We ran hybrid DFT (HSE06) on Si migration along the Si¹⁺–O–Si⁴⁺ path at the Si(110)/SiO2 interface (model A, across 28, ∠Si–O–Si = 150°) and found that its energy of formation relative to the atom in the silicon crystal is 2.24 eV, its reaction energy of the hop is 1.07 eV and its hopping barrier is 2.49 eV.